First-principles data

With GGA-PBEsol, we obtain for K2ScInO4 (space group P2/m) (on the lattice of K2TlInO4) a calculated E_g (direct) of 2.541 eV.

With r²SCAN, we obtain for NbAgRu (space group P63/mmc) (remark: without LO-TO splitting) an ω_max(Γ) of 232 cm⁻¹.

With DD-PBE0, we obtain for SrRaSTe (space group R3m) a calculated E_g of 2.92 eV.

With rVV10, we obtain for TaHf3S6Te2 (space group C2/m) a calculated E_g of 0.00 eV.

Calculations on InB2P2Sb (space group P3m1) with RPA@r2SCAN yield an enthalpy of formation of 0.15 eV per atom.

With GGA-PBEsol, we obtain for W2NbTaC2 (space group P3m1) an elastic modulus C33 of 525.8 GPa, an elastic modulus C44 of 151.0 GPa, a direction-averaged Drude plasma frequency of 5.635 eV, an in-plane Drude plasma frequency of 5.431 eV, a Drude ħω_p (c-axis component) of 6.021 eV and a ⟨ρλ⟩ (orientational average) of 11.01 10⁻¹⁶ Ω m².

With N12, we obtain for TiZnAg2Te4 (space group I-4) a conduction-band effective mass of 0.63 m_e.

Calculations on Mo3NbTa2 (space group R-3m) (lattice fixed to that of Hf2NbMo3) with r²SCAN yield an electronic DOS in a window of about ±0.2 eV centered on the Fermi energy of 0.640 states/eV per atom, a direction-averaged Drude plasma frequency of 4.399 eV, an in-plane Drude plasma frequency of 4.516 eV, a Drude ħω_p (c-axis component) of 4.154 eV, a ⟨ρλ⟩ (orientational average) of 12.86 10⁻¹⁶ Ω m² and a (ρλ)_ab of 12.55 10⁻¹⁶ Ω m².

With HSE, we obtain for Ga2AsBi (space group I-42d) an enthalpy of formation of -0.22 eV per atom.

With GGA-PBEsol, we obtain for Ti3AsN2 (space group P63/mmc) (on the lattice of Ti3AuN2) a basal-plane resistivity due to electron-phonon scattering at 300 K of 52.68 μΩ cm, a ρ_ph(300 K) along c of 41.20 μΩ cm, an electron-phonon coupling parameter of 0.833 and an electron mean free path (EMFP) at 300 K of 2.546 nm.

With LDA, we obtain for Ti3Ru4Cu (space group Pmmm) (on the lattice of Ti3Ru4Al) an electronic DOS in a window of about ±0.2 eV centered on the Fermi energy of 0.728 states/eV per atom.

Calculations on Hg4STe2Se (space group Cm) with HSE (remark: doubtful: it includes the strain energy of another functional's geometry) yield an excess enthalpy over a mechanical mixture of Cm Hg4SSe3 and Cm Hg4STe3 of 6.619 meV atom⁻¹.

Calculations on In2SSe2 (space group Imm2) with TASK (remark: doubtful) yield a harmonic average of the effective mass of holes over crystal directions of 1.393 m_e.

With r²SCAN, we obtain for Ti3ZrGe2 (space group I4mm) an out-of-plane (c-axis) ρλ product of 13.86 10⁻¹⁶ Ω m².

Calculations on Sr2AgMg (space group Amm2) with MACE-MPA-0 (machine-learned potential) (remark: without LO-TO splitting) yield an ω_max(Γ) of 186 cm⁻¹.

Calculations on Ge3Si2C (space group P3m1) (+2.4% (11-20) biaxial strain) with HSE yield a calculated E_g of 0.00 eV.